H2O/β-Si3N4(10-10) adsorption system with site densities of 4.5 per nm² for NH2 and 4.5 per nm² for NH, coverage 0.76 per nm², intact / ωB97M-V//r2SCAN+rVV10 (remark: not checked against measurements) / adsorption energy, defined as E(adsorbate/surface) − E(surface) − E(free adsorbate): -0.54 eV
HCOOH on Si(111) whose top Si atoms each carry one CH3, coverage 0.87 per nm², intact / RPBE-D3//r2SCAN+rVV10 (remark: not checked against measurements) / adsorption energy, defined as E(adsorbate/surface) − E(surface) − E(free adsorbate): -0.20 eV
NiCp2 adsorbed on bare RuAl(110), coverage 1.00 per nm², intact / r2SCAN+rVV10 (remark: this method missed its lab check; partly dissociated, with a bond stretched by over 18%) / adsorption energy, defined as E(adsorbate/surface) − E(surface) − E(free adsorbate): -3.17 eV
adsorbed HCl on CH3-terminated amorphous SiO2, with 4.1 CH3 per nm² bonded to surface Si, coverage 0.69 per nm², intact / CCSD(T)-corrected RPA+rSE//r2SCAN+rVV10 (remark: not checked against measurements; one small patch, and a learned potential made the glass) / adsorption energy, defined as E(adsorbate/surface) − E(surface) − E(free adsorbate): -0.33 eV
atomic H adsorbed on InP(100)-(2×2), ending in P dimers with one H each, coverage 0.72 per nm² / HSE06-D3//r2SCAN+rVV10 (remark: not checked against measurements; the program warned about an electronic state; a self-trapped state could be lower; the gap nearly closes, so it's sensitive to the cell and method) / adsorption energy, defined as E(adsorbate/surface) − E(surface) − E(free adsorbate): -1.46 eV / adsorption energy per half H2 molecule consumed, free H2 as reference: 0.80 eV
adsorbed atomic Br on the Si termination of C54-TiSi2(111) with Si preadsorbed at 17.6 atoms nm⁻², 1.36 nm² cell / rev-vdW-DF2 (remark: this method missed its lab check on clean surfaces; the surface itself rearranges; the layer rearranges into a lower form than its reference; the layer has a lower arrangement that the search missed; the search may have missed a lower arrangement of the layer) / energy of adsorption (negative = exothermic): -3.41 eV / E_ads − E_ads(clean surface), positive if weaker: -0.54 eV
O2 adsorbed on 4H-SiC(0001), with one OH on each top Si atom, coverage 1.02 per nm², intact / ωB97M-V//r2SCAN+rVV10 (remark: not checked against measurements; an idealized termination) / adsorption energy, defined as E(adsorbate/surface) − E(surface) − E(free adsorbate): -0.12 eV
InCp adsorbed on hydroxylated wurtzite ZnO(0001), with 5.6 bridging OH per nm², coverage 0.92 per nm², intact / rev-vdW-DF2//r2SCAN+rVV10 (remark: not checked against measurements; partly dissociated, with a bond stretched by over 18%; the slab has an unscreened polarization field; a bond of the surface opens) / adsorption energy, defined as E(adsorbate/surface) − E(surface) − E(free adsorbate): -1.14 eV
TiI3 on N/Ti-terminated TiN(100) / r2SCAN+rVV10//rev-vdW-DF2 (remark: the same calculation in rev-vdW-DF2 missed its lab check) / energy of adsorption (negative = exothermic): -3.85 eV / formation energy relative to Ti(s), HI(g) and H2(g): -6.68 eV
H2 adsorbed on amorphous Al2O3 with 7.2 OH per nm², coverage 0.90 per nm², intact / rev-vdW-DF2//r2SCAN+rVV10 (remark: not checked against measurements; one small patch, and a learned potential made the glass; the surface is metastable, as it has a lower form) / adsorption energy, defined as E(adsorbate/surface) − E(surface) − E(free adsorbate): -0.10 eV
HF adsorbed on a freestanding MoS2 monolayer with one S vacancy per 16 top-layer S sites, coverage 0.72 per nm², intact / HSE06-D3//r2SCAN+rVV10 (remark: not checked against measurements) / adsorption energy, defined as E(adsorbate/surface) − E(surface) − E(free adsorbate): -0.22 eV
H2O adsorbed on bare bixbyite In2O3(111), coverage 0.56 per nm², intact / rev-vdW-DF2//r2SCAN+rVV10 / adsorption energy, defined as E(adsorbate/surface) − E(surface) − E(free adsorbate): -0.83 eV
RhCl(PF3)2 adsorbed on Rh(111) precovered with 12.7 H per nm², 1.57 nm² cell / RPBE//rev-vdW-DF2 (remark: the same calculation in rev-vdW-DF2 missed its lab check on clean surfaces) / energy of adsorption (negative = exothermic): -1.17 eV
H2O2 adsorbed on fluorinated monoclinic HfO2(-111), with 18.3 F per nm², coverage 0.76 per nm², intact / rev-vdW-DF2//r2SCAN+rVV10 (remark: not checked against measurements; the surface is metastable, as it has a lower form; a bond of the surface opens) / adsorption energy, defined as E(adsorbate/surface) − E(surface) − E(free adsorbate): -0.88 eV
RuCp2 adsorbed on Co(0001), with a full layer of H in fcc hollows, coverage 1.19 per nm², intact / rev-vdW-DF2 (remark: not checked against measurements) / adsorption energy, defined as E(adsorbate/surface) − E(surface) − E(free adsorbate): -0.50 eV
CF2 on amorphous Si2N2O with 1.7 NH2/nm², 3.4 OH/nm² and 3.4 NH/nm², coverage 0.85 per nm², intact / RPBE-D3//r2SCAN+rVV10 (remark: not checked against measurements; one small patch, and a learned potential made the glass; the surface is metastable, as it has a lower form; at best metastable, as a reacted form is lower in r2SCAN+rVV10) / adsorption energy, defined as E(adsorbate/surface) − E(surface) − E(free adsorbate): -0.61 eV
CH3 on Mo(110) / optB88-vdW//rev-vdW-DF2 (remark: the same calculation in rev-vdW-DF2 missed its lab check) / energy of adsorption (negative = exothermic): -2.58 eV / E_f (vs. CH4(g), H2(g)): -0.16 eV
hydroxylated monoclinic ZrO2(-111) (4.5 bridging OH per nm²) with adsorbed SiH3(NiPr2), coverage 0.75 per nm², intact / RPBE-D3//r2SCAN+rVV10 (remark: not checked against measurements; a bond of the surface opens) / adsorption energy, defined as E(adsorbate/surface) − E(surface) − E(free adsorbate): -0.94 eV
OH adsorbed on bare GaAs(110), coverage 0.74 per nm², intact / rev-vdW-DF2//r2SCAN+rVV10 (remark: the same calculation in r2SCAN+rVV10 missed its lab check) / adsorption energy, defined as E(adsorbate/surface) − E(surface) − E(free adsorbate): -2.69 eV
TiF4 adsorbed on bare NiAl(110), coverage 1.08 per nm², intact / rev-vdW-DF2 (remark: the same calculation in r2SCAN+rVV10 missed its lab check) / adsorption energy, defined as E(adsorbate/surface) − E(surface) − E(free adsorbate): -1.20 eV
Hacac adsorbed on Si-terminated PtSi(011) (axes b < a < c), Hacac: acetylacetone (enol) / RPBE//rev-vdW-DF2 (remark: the same calculation in rev-vdW-DF2 missed its lab check) / energy of adsorption (negative = exothermic): -0.76 eV / energy of formation from CH4(g), H2O(g) and H2(g): 5.35 eV
H2 adsorbed on Ru(0001) precovered with 2.5 chd per nm², 1.59 nm² cell, chd: 1,3-cyclohexadiene / optB88-vdW//rev-vdW-DF2 (remark: the same calculation in rev-vdW-DF2 missed its lab check on clean surfaces; an adsorbed state may be short-lived) / energy of adsorption (negative = exothermic): -0.19 eV
AlBrI2 on Al-terminated Al3Ti(110) / RPBE//rev-vdW-DF2 (remark: the same calculation in rev-vdW-DF2 missed its lab check) / energy of adsorption (negative = exothermic): -1.34 eV / E_f (vs. Al(s), HBr(g), HI(g), H2(g)): -4.09 eV
atomic Cl adsorbed on W(110) / RPBE//rev-vdW-DF2 (remark: the same calculation in rev-vdW-DF2 missed its lab check) / energy of adsorption (negative = exothermic): -3.68 eV / E_f (vs. HCl(g), H2(g)): -1.48 eV
Al(CH3CH(CH2)CH3)2(dmap) adsorbed on Al-terminated θ-CuAl2(001), dmap: 1-dimethylamino-2-propoxide / RPBE//rev-vdW-DF2 (remark: the same calculation in rev-vdW-DF2 missed its lab check) / energy of adsorption (negative = exothermic): 0.23 eV / energy of formation from Al(s), CH4(g), H2O(g), NH3(g) and H2(g): 11.17 eV
HF over fluorinated β-Ga2O3(010) bearing F at 2.9 nm⁻² in terminal and 8.7 nm⁻² in bridging sites, coverage 0.73 per nm², intact / RPA@PBEsol//r2SCAN+rVV10 (remark: not checked against measurements; the surface is metastable, as it has a lower form) / adsorption energy, defined as E(adsorbate/surface) − E(surface) − E(free adsorbate): -1.11 eV
iPrOH adsorbed on a free sheet of graphene, coverage 0.77 per nm², intact / r2SCAN+rVV10 / adsorption energy, defined as E(adsorbate/surface) − E(surface) − E(free adsorbate): -0.32 eV
atomic O adsorbed on fluorinated anatase TiO2(001), with 4.7 terminal F per nm², coverage 0.78 per nm² / ωB97M-V//r2SCAN+rVV10 (remark: not checked against measurements; the real surface's reconstruction is left out) / adsorption energy, defined as E(adsorbate/surface) − E(surface) − E(free adsorbate): -1.82 eV / adsorption energy per half O2 molecule consumed, free O2 as reference: 0.86 eV
Al(CH2CHCH2)(C2H5)2 on Al/Rh-terminated RhAl(110) / RPBE//rev-vdW-DF2 (remark: the same calculation in rev-vdW-DF2 missed its lab check) / energy of adsorption (negative = exothermic): -0.56 eV / formation energy relative to Al(s), CH4(g) and H2(g): 6.38 eV
aniline adsorbed on bare bixbyite Y2O3(111), coverage 0.52 per nm², intact / HSE06-D3//r2SCAN+rVV10 / adsorption energy, defined as E(adsorbate/surface) − E(surface) − E(free adsorbate): -1.92 eV
IrI3 adsorbate on IrSi(011) with Si termination, indexed with axes b < a < c / rev-vdW-DF2 (remark: this method missed its lab check) / energy of adsorption (negative = exothermic): -5.32 eV / formation energy relative to Ir(s), HI(g) and H2(g): -3.34 eV
SiI3OCH(CH2N(CH3)2)(CH3) adsorbed on Ni/Si-terminated NiSi(111) / rev-vdW-DF2 (remark: this method missed its lab check) / energy of adsorption (negative = exothermic): -1.80 eV / formation energy (against CH4(g), NH3(g), H2O(g), SiH4(g), HI(g) and H2(g)): -0.16 eV